First-principles data

We ran LAK on r²SCAN geometries on GaP:Cd (F-43m, N_Cd = 3.9×10²⁰ cm⁻³, 1.56% of Ga sites) (periodically doped with neutral impurities, r2SCAN cell parameters from before doping, excluding SOC) (remark: the same calculation in HSE06 missed its lab check) and found that its optical effective mass (undoped host with as many holes in rigid bands) is 0.473 m_e and its unscreened plasma energy (undoped host with as many holes in rigid bands) is 1.06 eV.
When the reaction H2O2* → OOH* + H* on Mo(110) precovered with 2.3 (Cp) per nm² (1.75 nm² cell) is calculated with optB88-vdW//rev-vdW-DF2 (remark: the same calculation in rev-vdW-DF2 missed its lab check on clean surfaces' barriers; only an estimate, as no saddle converged; a reactant or product has no intact minimum; the clean surface's cell may differ in width; the clean surface's value is doubtful), the energy of the transition state less that on the clean surface, both relative to the gas is -0.72 eV.